DFT results

In the lab, LuH2 (Fm-3m) shows a density of 9.22 g/cm³ (fluorite). fluorite-type LuH2 (Fm-3m) was studied in r2SCAN+rVV10, where its mass per unit volume equals 9.54 g cm⁻³, its energy above the convex hull of competing phases equals -27 meV atom⁻¹, its cohesion energy equals 3.87 eV per atom and its density of states at the Fermi level equals 0.18 per eV per atom.

As measured, MgH2 (P42/mnm) has a cohesive energy of 2.27 eV per atom. As measured, MgH2 (β, rutile type, P42/mnm) has a density of 1.42 g/cm³ (calculated from unit cell). gamma-MgH2 was studied in r2SCAN, where its mass per unit volume equals 1.47 g cm⁻³, its energy above the convex hull of competing phases equals -263 meV atom⁻¹ and its cohesion energy equals 2.39 eV per atom.

Be2 Lu1 Si2 (I4/mmm, tetragonal) was studied in r2SCAN, where its mass per unit volume equals 5.84 g cm⁻³, its energy above the convex hull of competing phases equals 148 meV atom⁻¹, its cohesion energy equals 4.52 eV per atom and its density of states at the Fermi level equals 0.31 per eV per atom.

Within PBE, Li1 Ru1 Sc1 Sn1 (F-43m, cubic) is found to have a mass per unit volume of 6.62 g cm⁻³, an energy above the convex hull of competing phases of 35 meV atom⁻¹, a cohesion energy of 4.37 eV per atom and a density of states at the Fermi level of 0.83 per eV per atom.

Ge1 Mg1 Na2 S4 (I-42m, tetragonal) was studied in r2SCAN, where its mass per unit volume equals 2.72 g cm⁻³, its energy above the convex hull of competing phases equals 37 meV atom⁻¹ and its cohesion energy equals 3.58 eV per atom.

ScRu2Sb (Fm-3m) was studied in r2SCAN, where its mass per unit volume equals 9.55 g cm⁻³, its energy above the convex hull of competing phases equals -97 meV atom⁻¹ and its density of states at the Fermi level equals 0.05 per eV per atom.

Within r2SCAN, B5 H2 In1 O10 (C2, monoclinic) is found to have a mass per unit volume of 3.83 g cm⁻³, an energy above the convex hull of competing phases of -9 meV atom⁻¹ and a cohesion energy of 5.93 eV per atom.

In the lab, Li1 O8 W2 Y1 (P2/c) shows a density of 6.73 g/cm³ (wolframite type, single crystal). Li1 O8 W2 Y1 (P2/c, monoclinic) was studied in r2SCAN, where its mass per unit volume equals 6.73 g cm⁻³, its energy above the convex hull of competing phases equals -13 meV atom⁻¹ and its cohesion energy equals 6.45 eV per atom.

ScNb3S8 (P-3m1) was studied in r2SCAN, where its mass per unit volume equals 3.80 g cm⁻³, its energy above the convex hull of competing phases equals 56 meV atom⁻¹, its cohesion energy equals 5.23 eV per atom and its density of states at the Fermi level equals 0.34 per eV per atom.

Within r2SCAN+rVV10, InGaS3 (R3m) is found to have a mass per unit volume of 4.24 g cm⁻³, an energy above the convex hull of competing phases of 138 meV atom⁻¹ and a cohesion energy of 3.65 eV per atom.

H6 Mg2 Ru1 (Fm-3m, cubic) was studied in r2SCAN, where its mass per unit volume equals 3.59 g cm⁻³, its energy above the convex hull of competing phases equals -94 meV atom⁻¹ and its cohesion energy equals 3.04 eV per atom.

Li1 Rb1 Se1 (P4/nmm, tetragonal) was studied in r2SCAN+rVV10, where its mass per unit volume equals 3.65 g cm⁻³, its energy above the convex hull of competing phases equals -52 meV atom⁻¹ and its cohesion energy equals 3.11 eV per atom.

Experimentally, KReO4 (I41/a) has a density of 4.68 g/cm³ (tetragonal). scheelite-type KReO4 was studied in r2SCAN, where its mass per unit volume equals 4.74 g cm⁻³, its energy above the convex hull of competing phases equals -210 meV atom⁻¹ and its cohesion energy equals 5.30 eV per atom.

Within r2SCAN, CsCl-type ScAl is found to have a mass per unit volume of 3.12 g cm⁻³, an energy above the convex hull of competing phases of 7 meV atom⁻¹, a cohesion energy of 4.28 eV per atom and a density of states at the Fermi level of 0.36 per eV per atom.

Within r2SCAN, B4 Mg1 Mo1 (Cmmm, orthorhombic) is found to have a mass per unit volume of 4.65 g cm⁻³, a cohesion energy of 5.53 eV per atom and a density of states at the Fermi level of 0.09 per eV per atom.

Ca6 Ni2 Si1 (P-3m1, trigonal) was studied in r2SCAN, where its mass per unit volume equals 2.24 g cm⁻³, its energy above the convex hull of competing phases equals -7 meV atom⁻¹, its cohesion energy equals 3.19 eV per atom and its density of states at the Fermi level equals 0.88 per eV per atom.